compound & space group & case & theory & remark & result \\
\hline
the reaction NH2* + O* → NH* + OH* on Al/Cu-terminated θ-CuAl2(101) & - & - & rev-vdW-DF2 & - & N-H bond length in the transition state (breaking bond) 1.61 angstrom; H-O separation at the saddle point for the nascent bond 1.08 angstrom; transition-state imaginary-mode wavenumber with immobile slab atoms, sign dropped 161 cm^-1; Q_ads^TS (Bader, net) -2.51 e; zero-point energy correction to the forward activation energy -0.10 eV \\
Er-doped polar orthorhombic ZrO2 (Pca2₁) with Er on 6.25% of cation sites and charge-compensating vacancies on 1.56% of O sites & - & (001) epitaxial film, biaxial strain of -2%, alloy modelled by one Zr30Er2O63 SQS, spatially uniform switching via a tetragonal structure & LDA & not checked against measurements & energy barrier for polarization reversal 23.4 meV per formula unit; ΔE(reversed − initial), same dopant site occupancy 12.9 meV per formula unit; spontaneous polarisation along c, taken as half the switched charge 54.4 μC/cm² \\
Al & Fm-3m & Mn_Al–Ti_Al defect pair, 3.92 Å pair in a 108-site cell, parent sites 3.99 Å apart, 4 host atoms common to both first shells & RPBE on rescaled r2SCAN geometries & the same calculation in r2SCAN missed its lab check on indium's pairs in Cu and Ag; may not be converged with the k-mesh & binding energy Eb (positive values indicate an attractive interaction) 0.027 eV \\
V_O with added N near the a-Al2O3/a-InGa3Zn2O8 interface & - & in the amorphous InGa3Zn2O8, 1.1 Å away from interface 1 & TASK & one site in one model; shallow levels aren't counted; the passivant doesn't stay bonded at the defect; includes a wider rearrangement of the stack; a more oxidized form may be more stable; its depth differs with its charge & stable charge state at the a-InGa3Zn2O8 VBM 5 e \\
tetragonal (P4mm) PbTiO3(001) sandwiched between short-circuited Cr(001) electrodes & - & 16 cation planes thick, ending in TiO2 below and PbO above, bcc Cr strained to fit the film, abrupt single-domain model, polarized away from the top interface, planes counted from the interface that the polarization points away from & r2SCAN+rVV10 & not checked against measurements & mean net Bader charge on the cations of cation layer 13 1.43 e; mean net Bader charge on the cations of cation layer 14 2.27 e; mean net Bader charge on the cations of cation layer 15 1.43 e; mean net Bader charge on the cations of cation layer 16 1.80 e \\
4H-SiC & P63mc & S on C's site, 4H polytype, charge +1, spin 1/2, on the hexagonal site of C, about Cs symmetry, nucleus: Si with 3 C at 1.84 Å and 1 S at 2.31 Å, with the most spin & r2SCAN on HSE06 geometries & the isotropic part lacks core polarization & A_iso(²⁹Si) -64.5 MHz; axial component b of the ²⁹Si hyperfine tensor (A∥ = a + 2b) -30.3 MHz \\
zinc-blende ZnS & F-43m & Zr on Zn's site & r2SCAN with HSE06 band edges & less sure for a partly filled d or f shell; the host's gap may be too narrow & (2+/+) level relative to the valence band maximum 1.76 eV; (2+/+) level's depth below the conduction band minimum 1.62 eV; (+/0) level relative to the valence band maximum 2.65 eV; (+/0) level's depth below the conduction band minimum 0.73 eV \\
WSi2 & I4/mmm & Be impurity, element-rich limits at μi = μi(pure element) or where a vacancy formation energy reaches zero, other compounds neglected & RPBE on r2SCAN geometries & the same calculation in r2SCAN missed its lab check; may not be converged with the cell's size; this route is in doubt & equilibrium Ea for Si-vacancy-assisted diffusion from the ground-state site, W-rich 2.34 eV; equilibrium Ea for Si-vacancy-assisted diffusion from the ground-state site, Si-rich 2.79 eV \\
CH3NH* → CH3* + NH* on the Si-terminated HfSi(210) surface (b < c < a) & - & - & rev-vdW-DF2 & this method missed its lab check & activation energy (Ea) relative to the adsorbed reactant state 1.28 eV \\
Al-terminated Al3Ta(110) with 17.2 H per nm² preadsorbed plus a further adsorbed H atom & - & cell cross-section 1.4 nm^2 & RPBE//rev-vdW-DF2 & the same calculation in rev-vdW-DF2 missed its lab check on clean surfaces; the surface itself rearranges; the search may have missed a lower arrangement of the layer; may include a further rebuilding of the surface & energy of formation from H2(g) -0.01 eV; change in E_ads with respect to the pristine surface (positive = less strongly bound) -0.15 eV \\
monoclinic HfO2 & P2_1/c & pair made of hydrogen in an interstitial position and indium on the hafnium site, ground-state configuration in each charge state & HSE06 & the pair may not be bound; not checked against measurements & defect level E(0/-2) − Ev, hydrostatic strain with ΔV/V₀ = -1.5% 4.408 eV; defect level E(0/-2) − Ev, hydrostatic strain with ΔV/V₀ = +1.5% 4.334 eV; (0/-2) charge transition level above the VBM at +2% biaxial strain in the (001) plane 4.274 eV; CTL (0/-2) referenced to the valence band edge at -1% strain, uniaxial loading along [100] 4.420 eV; CTL (0/-2) referenced to the valence band edge at +1% strain, uniaxial loading along [100] 4.303 eV \\
Pd in place of one Ni atom in the top plane of the ferromagnetic Ni(100) surface & - & - & rev-vdW-DF2 & this method missed its lab check on pure metals & formation energy of substitutional Pd on the Ni site, referenced to solid Pd and ferromagnetic solid Ni -0.31 eV; E_seg (vs. equivalent site 5.2 Å deep, negative when this site is preferred) -0.55 eV \\
Sb2Te3 & - & Te primary knock-on atom (PKA), tetradymite, 140-atom cell, T = 0 K, lattice relaxed with r2SCAN+rVV10, knock-on atom with 3 Sb neighbours, launched along [0.09 0.91 -1 0.08], 16° from pointing straight at a bonded neighbour, 0.8 Å miss distance from the Sb atom 2.9 Å ahead, one MD trajectory, recoil energy 17.2 eV & r2SCAN molecular dynamics & - & E_kin of the PKA at 80.04 fs 1.95 eV; E_kin of the PKA at 117.18 fs 1.19 eV; E_kin of the PKA at 177.42 fs 0.19 eV; E_kin of the PKA at 265.59 fs 0.10 eV; E_kin of the PKA at 393.09 fs 0.17 eV; E_kin of the PKA at 588.09 fs 0.70 eV \\
reaction 3/2 ScCp2Cl(g) + 11/2 SiH2I2(g) → ScSi(s) + 1/2 ScCl3(g) + 2 SiHI3(g) + 5/2 SiI2(g) + 15/2 C2H2(g) + 9/2 H2(g) & - & - & ωB97M(2) with measured sublimation enthalpies and rev-vdW-DF2's formation energy of the solid & the same calculation in ωB97M-V missed its lab check & heat of reaction at 298 K (ΔH) 20.43 eV \\
amorphous SiO2 with 4.1 OH per nm² & - & gain peak (mostly the antisymmetric deformation of CH3 bonded to Si) in the infrared difference spectrum (after less before, reacting groups only, field normal to the surface, 20 cm-1 line width) of the step O-H* + SiMe3(NC4H8) → O-SiMe2(NC4H8)* + CH4, 1.5 nm² cell & r2SCAN+rVV10 & such values missed their lab check in r2SCAN+rVV10; one small patch, and a learned potential made the glass; the product may have lower forms & band position (harmonic approximation) 1446 cm^-1 \\
amorphous In-Zn oxide (In:Zn = 1:5) & - & O atom (bonded to 4 Zn; 3.41 Å from the defect) at an O vacancy (charge +2; the missing O was bonded to 1 In and 3 Zn; nearest metals Zn at 2.0 Å, Zn at 2.2 Å, Zn at 2.5 Å, In at 2.6 Å and In at 3.3 Å) & HSE06 on r2SCAN geometries & such values missed their lab check; a learned potential made the glass & ¹⁷O quadrupolar coupling constant C_Q 2.19 MHz \\
bare (010) face of beta-Ga2O3 & - & surface O atom (bonded to Ga, and to W of the adsorbate; 0.7 Å above the adsorbate-free surface's top heavy atom) beside reacted WF6 (split into F5W (on Ga and O) and F (on Ga)), at a coverage of 0.73/nm² & r2SCAN+rVV10 & the surface is metastable, as it has a lower form; other products may be lower & internuclear distance of the oxygen-gallium bond 1.89 angstrom; oxygen–tungsten bond distance to the adsorbate 1.81 angstrom \\
fluorinated anatase TiO2(101) surface holding 5.2 bridging and 5.2 terminal F per nm² & - & surface F atom (bonded to Mo of the adsorbate; 0.4 Å above the adsorbate-free surface's top heavy atom) beside reacted MoO2Cl2 (turned into Cl2FMoO2 (with F from the slab, on F and Ti)), at a coverage of 0.86/nm² & r2SCAN on r2SCAN+rVV10 geometries & other products may be lower & Bader charge on F in the ground state -0.58 e; Bader charge on core-ionised F, counting the hole's positive charge 0.03 e \\
amorphous mixed oxide of indium, gallium and zinc in the atomic proportions 2:1:2 & - & O atom (bonded to 1 In and 2 Ga; 3.11 Å from the defect) at an O vacancy (charge +2; the missing O was bonded to 3 In and 1 Zn; nearest metals Zn at 2.0 Å, In at 2.2 Å, In at 2.6 Å, Zn at 2.8 Å and In at 3.2 Å) & LAK on r2SCAN geometries & such values missed their lab check; a learned potential made the glass & ¹⁷O quadrupolar coupling constant C_Q 4.35 MHz \\
CoFe & Pm-3m & in shear on (112) along [-1-11], other stresses relaxed & r2SCAN & - & τ_true at shear strain γ = 1.4% 1.39 GPa; τ_true at shear strain γ = 3.5% 3.24 GPa; τ_true at shear strain γ = 7% 6.06 GPa; τ_true at shear strain γ = 10.5% 8.62 GPa; τ_true at shear strain γ = 14% 10.4 GPa; τ_true at shear strain γ = 17.5% 11.5 GPa \\
hydroxylated α-Al2O3(0001), with 15.3 bridging OH per nm² & - & band of the bend of OH bonded to two Al (one mode per cell) at the reacting site before the step O-MoCl4* + H2O → O-MoCl3(OH)* + HCl (earlier: MoCl5 binds at O-H and loses Cl as HCl), 1.4 nm² cell & rev-vdW-DF2 & not checked against measurements & infrared band strength per cell for out-of-plane polarisation 7.1 km/mol \\
amorphous mixed oxide of indium, gallium and zinc in the atomic proportions 1:1:4 & - & Zn atom (with a share of the trapped electrons; neighbours O at 2.03, 2.03 and 2.04 Å; nearest metal Zn at 2.67 Å; 1.66 Å from the defect) at an O vacancy with one H 3.4 Å away (charge -1; as H on metal; the missing O was bonded to 1 Ga and 2 Zn; the metals nearest to the vacant site are Zn at 1.6 Å, Zn at 1.7 Å, Zn at 2.1 Å, Zn at 2.2 Å and Zn at 3.3 Å) & r2SCAN & a learned potential made the glass; it may ionize in a larger cell; metals trap two of the electrons, and in HSE06 such forms are almost never as stable as charge +1; includes a lasting rearrangement of the glass & change in atomic-sphere s occupancy Δns (same atom, with the defect minus without) 0.05 \\
a single Ag adatom at an A step (with a square microfacet) of Ti(0001) & - & - & transition-state theory on PBEsol & the same calculation in r2SCAN+rVV10 missed its lab check on barriers; only a scale, as the barrier is under 3 kT & terrace hopping rate per path at 25 °C 1.2e+11 s⁻¹; terrace hopping rate per path at 100 °C 2e+11 s⁻¹; terrace hopping rate per path at 250 °C 3.6e+11 s⁻¹; terrace hopping rate per path at 400 °C 5e+11 s⁻¹ \\
TS of the protolysis TaFI4(g) + HF(g) → TaF2I3(g) + HI(g) & - & singlet reaction channel & ωB97X-D3(BJ) & - & interatomic distance R(Ta-I) of the cleaving bond 2.94 angstrom; Mayer bond order of the breaking Ta–I bond 0.55; interatomic distance R(H-F) of the cleaving bond 1.27 angstrom; Mayer bond order of the breaking H–F bond 0.30; length of the forming Ta–F bond 2.07 angstrom; Mayer bond order of the forming Ta-F bond 0.59 \\
amorphous In-Ga oxide (In:Ga = 1:2) & - & In atom (neighbours O at 2.14, 2.14, 2.15, 2.21 and 2.29 Å; nearest metal Ga at 3.20 Å; 3.0 Å from the defect) at an O vacancy holding one H (charge 0; as H on metal; the missing O was bonded to 1 In and 2 Ga; nearest metals Ga at 1.7 Å, In at 2.1 Å, Ga at 2.4 Å, In at 3.0 Å and Ga at 3.6 Å) & LAK on r2SCAN geometries & not checked against measurements; a learned potential made the glass; it may ionize in a larger cell; the isotropic part lacks core polarization; this form is never the stable one in HSE06 & a_iso(¹¹⁵In) 586 MHz; weakest principal hyperfine coupling to the indium-115 nucleus 565 MHz; ¹¹⁵In hyperfine coupling tensor principal component (intermediate in magnitude) 569 MHz; ¹¹⁵In hyperfine coupling tensor principal component (largest in magnitude) 624 MHz \\
gaseous TiCl3(hfac) & - & name: trichloro(hexafluoroacetylacetonato)titanium & binary-encounter-Bethe (BEB) theory on Hartree-Fock orbitals with an ωB97M-V threshold & not checked against measurements & maximum total electron-impact ionization cross section 25.3 Å²; electron energy at the ionization cross section maximum 96 eV \\
pristine W(110) & - & C atom (bonded to 2 H, C and Zn) of intact adsorbed ZnEt2, at a coverage of 0.88/nm² & RPBE ΔSCF on r2SCAN+rVV10 geometries & its lab check passed, but had no case like this; at best metastable, as a reacted form is lower & EB(C 1s) (EF = 0, calibrated to one experimental line) 283.11 eV \\
(2×1)-reconstructed Si0.5Ge0.5(100) surface with each dimer atom terminated by one hydrogen atom & - & etch step (*Si)2Si(OH)2 + H2O(g) + H2O(g) → (*Si)Si(OH)3 + *SiH + H2O(g) (H2O breaking the Si-Si back bond, with a second H2O as the proton's relay; once the site has reacted with 1 H2O), Si site, nearest neighbors before the step: O 1.64 Å, O 1.65 Å, Si 2.36 Å, Si 2.36 Å, bond broken: 2.36 Å, cell area: 1.22 nm² & rev-vdW-DF2//r2SCAN+rVV10 & not checked against measurements; one random arrangement of the alloy & co-adsorption energy of the two reactant molecules (negative if bound) -1.05 eV; energy of the separated products relative to the separated reactants -0.69 eV; net energy change from separated reactants to separated products at the best site located -0.80 eV; ΔE_rxn from isolated reactants to adsorbed products (before desorption) -0.99 eV; energy required to desorb the volatile reaction product 0.30 eV \\
HfZrO4 & Pc & pair made of titanium on the hafnium site and lanthanum on the hafnium site, polar orthorhombic phase, Hf and Zr in alternate (001) planes, charge 0, spin 1/2, about C1 symmetry, nucleus: Hf with 7 O at 2.09 to 2.19 Å, 2.13 Å from the atom with the most spin & r2SCAN on HSE06 geometries & hardly checked against measurements for such a metal; a lower, rearranged state exists; the isotropic part lacks core polarization & isotropic component of the ¹⁷⁷Hf hyperfine tensor -17.7 MHz; ¹⁷⁷Hf dipolar HFC A_dip (A∥ = A_iso + 2A_dip) -0.48 MHz \\
Ru & P6_3/mmc & Cl-O complex (off-center substitutional Cl at the Ru site, interstitial O), supercell of 96 sites, pair distance 4.22 Å, 1 shared host neighbour, Cl with 4 and O with 4 neighbouring Ru & r2SCAN & - & nearest O–Ru separation 1.89 angstrom \\
AlH(CH3)2 adsorbed on the mixed aluminum/scandium-terminated (111) face of Al3Sc already covered with 8.6 CH3 species per square nanometer & - & cell cross-section 1.16 nm^2 & rev-vdW-DF2 & - & longest aluminum-carbon bond length in the adsorbate 1.98 angstrom; d(Al–H) in the adsorbate 1.62 angstrom \\
alpha-GaN & - & pair made of calcium on the gallium site and arsenic on the nitrogen site, ground-state configuration in each charge state & DD-r2SCAN & not checked against measurements & V_rel (q = +1, EF = VBM) 25.6 Å^3; relaxation volume for q = +1, EF at the CBM 31.7 Å^3; strain derivative of the defect formation energy, dE_f/dε, for biaxial tension in the (001) plane, q = +1, EF at the VBM -479 meV/%; dE_f/dε for uniaxial stress ∥ [100] (ε > 0 in tension, q = +1, EF = E_VBM, min. over orientations) -255 meV/%; maximum strain derivative of the defect formation energy over orientations, uniaxial tension along [100], charge state +1, Fermi level at the VBM -31 meV/% \\